DFT results

r2SCAN+rVV10 run on Tl2PdAs4Se6S2 in Cm, no. 8 finished: magnetic moment = 0.00 μB/atom
GGA-PBEsol run on yttrium manganese hydride (YMn2H) in C2/m, no. 12 finished: magnetic moment = 0.33 μB/atom
r2SCAN+rVV10 run on Bi3SiS6 in Cmc2_1, no. 36 finished: magnetic moment = 0.00 μB/atom
r²SCAN run on lanthanum silver oxide (LaAg3O6) in C2/m, no. 12 finished: magnetic moment = 0.00 μB/atom
HSE run on manganese platinum oxide (MnPt3O8) in P2/m, no. 10 finished: magnetic moment = 0.12 μB/atom
r²SCAN run on alpha-MoO3 in Pnma finished: magnetic moment = 0.00 μB/atom
r²SCAN run on MnSiB in I4mm, no. 107 finished: magnetic moment = 0.00 μB/atom
GGA-PBEsol run on Ta4GeSi7 in C2 finished: magnetic moment = 0.00 μB/atom
r2SCAN+U run on copper chromium oxide (CuCrO2) in R-3m, no. 166 finished: magnetic moment = 0.00 μB/atom
r²SCAN run on magnesium palladium oxide (MgPdO3) in R-3, no. 148 finished: magnetic moment = 0.00 μB/atom
r2SCAN+rVV10 run on La2Ge2Te in R-3m, no. 166 finished: magnetic moment = 0.00 μB/atom
r²SCAN run on LiBe6 in R-3 finished: magnetic moment = 0.00 μB/atom
r²SCAN run on scandium titanium nitride (Sc3Ti4N8) in R-3m, no. 166 finished: magnetic moment = 0.00 μB/atom
r²SCAN run on intermetallic NbNi2Zn in Pmmn, no. 59 finished: magnetic moment = 0.19 μB/atom
HSE run on Cu9Cd3SnSb3S13 in P1 finished: magnetic moment = 0.00 μB/atom
r²SCAN run on thallium lead oxide (Tl2Pb2O3) in P2_1/c, no. 14 finished: magnetic moment = 0.00 μB/atom
r²SCAN run on intermetallic HfNb5AlSn in Pmm2, no. 25 finished: magnetic moment = 0.00 μB/atom
r2SCAN+rVV10 run on cadmium beryllium telluride (CdBe2Te3) in Cmc2_1, no. 36 finished: magnetic moment = 0.00 μB/atom
r²SCAN run on BaAu2SnTe4 in I222 finished: magnetic moment = 0.00 μB/atom
r2SCAN+rVV10 run on monoclinic TaTe2 in C2/m, no. 12 finished: magnetic moment = 0.00 μB/atom
r²SCAN run on Sr7Ca4W2Re2O24 in I41/a finished: magnetic moment = 0.00 μB/atom
r²SCAN run on LiAlGeSi6As2 in P2_1/m, no. 11 finished: magnetic moment = 0.00 μB/atom
r²SCAN run on Sc4AlB6 in Cmmm finished: magnetic moment = 0.00 μB/atom
r2SCAN+rVV10 run on mercury cadmium zinc telluride (Hg2Cd2ZnTe5) in I-4m2, no. 119 finished: magnetic moment = 0.00 μB/atom
r2SCAN+rVV10 run on GaAsSe in P-3m1, no. 164 finished: magnetic moment = 0.00 μB/atom
PBE0 run on strontium gallium oxide (SrGa2O4) in Pmmn, no. 59 finished: magnetic moment = 0.00 μB/atom
r²SCAN run on strontium gold scandium oxide (Sr2AuScO4) in I4/mcm, no. 140 finished: magnetic moment = 0.00 μB/atom
r²SCAN run on Ba3PdSc2O7 in P4/mmm finished: magnetic moment = 0.00 μB/atom
r2SCAN+rVV10 run on GeS in Cmcm, no. 63 finished: magnetic moment = 0.00 μB/atom
r²SCAN run on beryllium arsenide (BeAs2) in C2/c, no. 15 finished: magnetic moment = 0.00 μB/atom
r²SCAN run on indium gallium aluminum nitride (InGa18AlN20) in Pmm2, no. 25 finished: magnetic moment = 0.00 μB/atom
r²SCAN run on TeO2 in P3_221, no. 154 finished: magnetic moment = 0.00 μB/atom